Computed values

| crystal | space group | method | remark | result | experimental value |
|---|---|---|---|---|---|
| CoMn2TaO6 | P1 | r²SCAN | - | formation energy from the elements -2.20 eV per atom | - |
| LaWO3 | Pnma | r²SCAN | - | formation energy from the elements -2.59 eV per atom | - |
| Li3Mn2OsO6 | C2/m | r²SCAN | the magnetic order is undecided | total magnetic moment per atom 0.58 μB/atom | - |
| KAu | Pm-3m | r²SCAN | - | formation energy from the elements -0.30 eV per atom | - |
| Sr2FeTiO6 | Fm-3m | r2SCAN+U | - | total magnetic moment per atom 0.00 μB/atom | - |
| FeCo4NiPt2 | P4/mmm | r²SCAN | - | total magnetic moment per atom 1.56 μB/atom | - |
| ordered Rb0.5K0.5Cl | Fm-3m | r²SCAN | - | mass density 2.83 g cm⁻³; energy above the lowest-energy combination of other phases 43 meV per atom; atomization energy per atom 3.24 eV per atom | Rb0.5K0.5Cl (alloy, rock salt, Fm-3m): density = 2.434 g/cm³ (300 K, X-ray density) |
| SrCaI3 | Cmc2_1 | r2SCAN+rVV10 | - | theoretical band gap 0.80 eV | - |
| Cs2PdI6 | I4/mmm | HSE06, on r2SCAN+rVV10's cells | - | pressure derivative of the HSE06 energy gap -306.2 meV per GPa; HSE06 band gap volume deformation potential 4.79 eV | - |
| Pm4S3 | R-3m | r2SCAN+rVV10 | 4f moments left out; the magnetic order is undecided | total magnetic moment per atom 0.16 μB/atom | - |
| W3Te2Br2 | R3 | r2SCAN+D4 | - | average volume per atom 25.3 Å3/atom | - |
| β-Rb2C2O4 | - | GGA-PBEsol | - | mass density 3.38 g cm⁻³ | - |